PBEsol gives the neutral F vacancy (V(F)) (2-fold site) in CsPb2F5 (I4/mmm, #139) (simulation box of 32 atoms) a calculated largest energy gap near the Fermi level of 1.817 eV and a calculated HOMO-LUMO gap of 0.566 eV. rev-vdW-DF2 gives Mg3PdGa2Al3 (P-62m, #189) a density of electronic states g(E) within roughly 0.2 eV on either side of the Fermi level of 0.350 states/eV per atom. r²SCAN gives an As-for-O substitution (As(O)) in double perovskite Sr2CoNbO6 (Fm-3m, #225) (1/24 substitution) a total spin moment per cell of 13 μB and a largest single-site spin moment (m_max) of 2.875 μB. PBEsol gives Hf4InC2Sb (P-6m2, #187) a density of electronic states g(E) within roughly 0.2 eV on either side of the Fermi level of 0.328 states/eV per atom, a modulus of rigidity (Hill average) of 83.60 GPa, a VRH Young's modulus of 210.6 GPa, a c11 of 241.3 GPa, a c12 of 100.9 GPa and a c13 of 91.70 GPa. r²SCAN gives a (001) slab of HfTiAuN (Cmcm, #63) (film thickness 8.6 Å) a vacuum work function of 3.90 eV. r²SCAN+SOC predicts that a neutral Ga-on-Zr antisite defect (Ga(Zr)) (site 3 of 4) in Zr8Ga4CN3 (P-3m1, #164) (48-atom supercell, referenced to the pure elements) has a formation energy of 3.00 eV. MACE-MPA-0 (machine-learned potential) predicts that BaSn3 (I4/mmm, #139) has a c44 of 20.09 GPa, a Poisson's ratio (Voigt–Reuss–Hill average) of 0.292, a longitudinal wave speed c_L in a polycrystal of 3.007 km/s, a transverse sound velocity v_t of the polycrystalline aggregate of 1.630 km/s and an elastic Debye temperature θ_D of 169.6 K. PBEsol gives a (100) slab of AgCd2AlS4 (I-42m, #121) (film thickness 11.5 Å) a γ_surf of 0.67 J/m^2. HSE06 predicts that an isolated sheet of chromium selenide bromide (CrSeBr) (Pmmn, #59) (layer count 2) has a magnetic moment of 1.00 μ_B/atom. N12 predicts that NbVO5 (P21/m) has a directionally averaged hole effective mass (harmonic mean) of 2.288 m₀. r²SCAN gives the neutral Te vacancy (V(Te)) (site 7 of 7) in Cd6ZnTe7 (R3m, #160) (42-atom supercell, referenced to the pure elements) a formation energy of 2.86 eV. HSE06 gives the (101) surface of PtCuGa4 (P4/mmm) (10.1 Å film) a vacuum work function of 4.18 eV. r²SCAN predicts that a (100) slab of Y5AuSe4 (I4/m, #87) (film thickness 4.5 Å) has a vacuum work function of 2.82 eV. PET-MAD-S 1.6 (machine-learned potential) predicts that TiTa2Si4Ge2 (P1, #1) has an E_mix (ref. TiTa2Ge6 and TiTa2Si6, both C222) of 13.56 meV atom⁻¹. HSE06 gives a (100) film of Cd3Zn2S5 (about 8 Å thick ({110} on the underlying cubic axes), with Te for the outermost S) a calculated bandgap of 2.02 eV. r²SCAN gives Hf3P (I-4, #82) a mean atomic volume of 19.0 Å³/atom.